Simulation summary

- unmodified rhodium (111), ordered monolayer of the carboxylic acid C9H18O2 (R-COOH → RCOO* + ½ H2, R = octyl), grafting density 5.36 molecules/nm², 1 per simulation cell: r2SCAN+rVV10 on rev-vdW-DF2 geometries (remark: this kind of calculation missed its lab check; such changes were mostly too negative) change in work function on coating -1.71 eV